Computed values

Task: estimate the r²SCAN+rVV10 result for CdP4 (space group P21/c).
Answer: formation energy -0.14 eV per atom

Task: estimate the DFT-r2SCAN result for Ti₂InC MAX phase.
Answer: formation energy -0.78 eV per atom

In the lab, GaTe (C2/m) shows a formation enthalpy of -78.8 kJ/mol, or -0.40835 eV/atom (298 K, calorimetry).
Task: estimate the DFT-r2SCAN result for rock-salt GaTe.
Answer: formation energy -0.22 eV per atom

Q: What does DFT-r2SCAN give for TiW₄ intermetallic (space group No. 166)?
A: The formation energy is -0.09 eV per atom.